Calculated properties

formula, theory, remark, log10 of the desorption rate constant in s⁻¹ (200 °C), log10 of the desorption rate constant in s⁻¹ (300 °C), log10 of the desorption rate constant in s⁻¹ (400 °C)
Al(CH3)3 adsorbed on Ru(10-15), detailed balance with unit sticking on r²SCAN+rVV10//rev-vdW-DF2, "the same calculation in rev-vdW-DF2 missed its lab check on binding energies; some starts fell apart, so it may be short-lived", -14.6, -9.0, -5.1
MoI4(ads) on the mixed Mo–Si termination of tetragonal MoSi2(110), detailed balance with unit sticking on r²SCAN+rVV10//rev-vdW-DF2, the same calculation in rev-vdW-DF2 missed its lab check on binding energies, -45.3, -34.1, -26.3